DFT results

N_O in amorphous Ga-Zn oxide (Ga:Zn = 5:1) (charge q = 0, N bound to two Ga atoms at 1.90 and 1.92 Å and one Zn atom at 2.02 Å) was studied in r2SCAN (remark: a learned potential made the glass), where its Bader partial charge on that nitrogen equals -1.16 e.
Within r2SCAN, nitrogen substituting for oxygen in amorphous indium gallium zinc oxide (In:Ga:Zn = 3:1:2) (charge 0, with N bonded to Zn at 1.93 Å, Zn at 2.10 Å, In at 2.22 Å, In at 2.47 Å) (remark: a learned potential made the glass) is found to have a Bader partial charge on that nitrogen of -1.16 e.
Within r2SCAN, the N_O defect in melt-quenched amorphous InGaZnO4 (quench rate: 3 K/ps) (0 charge state, N coordinated to one Zn at 1.99 Å and two In at 2.09 and 2.10 Å) (remark: a learned potential made the glass) is found to have a Bader partial charge on that nitrogen of -1.09 e.
Within r2SCAN, N_O in amorphous Ga-Zn oxide (Ga:Zn = 1:2) (charge 0, with N bonded to Ga at 1.91 Å, Zn at 1.95 Å, Zn at 2.04 Å, Zn at 2.10 Å) (remark: a learned potential made the glass) is found to have a Bader partial charge on that nitrogen of -1.21 e.
N on O's site in amorphous Ga-Zn oxide (Ga:Zn = 1:5) (charge 0, with N bonded to Ga at 1.86 Å, Zn at 1.93 Å, Zn at 2.02 Å, Zn at 2.08 Å) was studied in r2SCAN (remark: a learned potential made the glass), where its Bader partial charge on that nitrogen equals -1.25 e.
N_O in amorphous In-Zn oxide (In:Zn = 5:1) (charge 0, with N bonded to Zn at 1.95 Å, Zn at 1.98 Å, In at 2.17 Å, In at 2.28 Å) was studied in r2SCAN (remark: a learned potential made the glass), where its Bader partial charge on that nitrogen equals -1.23 e.
Within r2SCAN, nitrogen substituting for oxygen in amorphous indium gallium zinc oxide (In:Ga:Zn = 1:3:2) (charge 0, with N bonded to Ga at 1.89 Å, Zn at 1.96 Å, Zn at 1.98 Å, Zn at 2.14 Å) (remark: a learned potential made the glass) is found to have a Bader partial charge on that nitrogen of -1.27 e.
Within r2SCAN, N on O's site in amorphous In-Ga-Zn oxide (In:Ga:Zn = 1:1:2) (charge 0, with N bonded to Zn at 1.97 Å, Zn at 2.04 Å, Ga at 2.06 Å, In at 2.14 Å) (remark: a learned potential made the glass) is found to have a Bader partial charge on that nitrogen of -1.23 e.
Within r2SCAN, a single N-for-O substitution in amorphous-phase Ga2O3 (defect charge 0, three N–Ga bonds of 1.88, 1.89 and 2.13 Å) (remark: a learned potential made the glass) is found to have a Bader partial charge on that nitrogen of -1.18 e.
N_O in amorphous In-Ga oxide (In:Ga = 1:5) (defect charge 0, three N–Ga bonds of 1.88, 1.89 and 1.93 Å) was studied in r2SCAN (remark: a learned potential made the glass), where its Bader partial charge on that nitrogen equals -1.17 e.
nitrogen substituting for oxygen in amorphous indium gallium zinc oxide (In:Ga:Zn = 5:1:6) (charge 0, with N bonded to Zn at 1.92 Å, Zn at 1.93 Å, Zn at 1.95 Å, Zn at 1.96 Å) was studied in r2SCAN (remark: a learned potential made the glass), where its Bader partial charge on that nitrogen equals -1.24 e.
Within r2SCAN, N on O's site in amorphous Ga-Zn oxide (Ga:Zn = 1:1) (charge 0, with N bonded to Ga at 1.86 Å, Zn at 1.86 Å, Zn at 1.94 Å) (remark: a learned potential made the glass) is found to have a Bader partial charge on that nitrogen of -1.16 e.
nitrogen substituting for oxygen in amorphous indium gallium zinc oxide (In:Ga:Zn = 1:2:1) (charge q = 0, N bound to two Ga atoms at 1.88 and 1.91 Å and one In atom at 2.11 Å) was studied in r2SCAN (remark: a learned potential made the glass), where its Bader partial charge on that nitrogen equals -1.19 e.
N_O in amorphous In-Zn oxide (In:Zn = 1:2) (charge 0, with N bonded to Zn at 1.92 Å, Zn at 2.00 Å, Zn at 2.06 Å, Zn at 2.11 Å, Zn at 2.19 Å) was studied in r2SCAN (remark: a learned potential made the glass), where its Bader partial charge on that nitrogen equals -1.29 e.
Within r2SCAN, nitrogen substituting for oxygen in amorphous indium gallium zinc oxide (In:Ga:Zn = 3:2:1) (charge 0, with N bonded to Ga at 1.91 Å, Ga at 1.94 Å, In at 2.22 Å, In at 2.36 Å) (remark: a learned potential made the glass) is found to have a Bader partial charge on that nitrogen of -1.26 e.
N_O in amorphous In-Zn oxide (In:Zn = 2:1) (defect charge 0, three N–In bonds of 2.15, 2.17 and 2.18 Å) was studied in r2SCAN (remark: a learned potential made the glass), where its Bader partial charge on that nitrogen equals -1.14 e.
nitrogen substituting for oxygen in amorphous indium gallium zinc oxide (In:Ga:Zn = 5:1:3) (charge 0, with N bonded to Ga at 1.85 Å, Zn at 1.88 Å, In at 2.14 Å) was studied in r2SCAN (remark: a learned potential made the glass), where its Bader partial charge on that nitrogen equals -1.17 e.
Within r2SCAN, N on O's site in amorphous In-Ga-Zn oxide (In:Ga:Zn = 3:1:1) (charge 0, with N bonded to In at 2.12 Å, In at 2.17 Å, In at 2.20 Å) (remark: a learned potential made the glass) is found to have a Bader partial charge on that nitrogen of -1.12 e.
a single N-for-O substitution in amorphous-phase In2O3 (defect charge 0, three N–In bonds of 2.13, 2.13 and 2.21 Å) was studied in r2SCAN (remark: a learned potential made the glass), where its Bader partial charge on that nitrogen equals -1.14 e.
nitrogen substituting for oxygen in amorphous indium gallium zinc oxide (In:Ga:Zn = 2:1:2) (charge 0, with N bonded to Ga at 1.85 Å, Zn at 1.93 Å, In at 2.12 Å) was studied in r2SCAN (remark: a learned potential made the glass), where its Bader partial charge on that nitrogen equals -1.17 e.
Within r2SCAN, N on O's site in amorphous In-Ga-Zn oxide (In:Ga:Zn = 1:1:4) (charge 0, with N bonded to Zn at 1.91 Å, Zn at 1.93 Å, In at 2.13 Å) (remark: a learned potential made the glass) is found to have a Bader partial charge on that nitrogen of -1.12 e.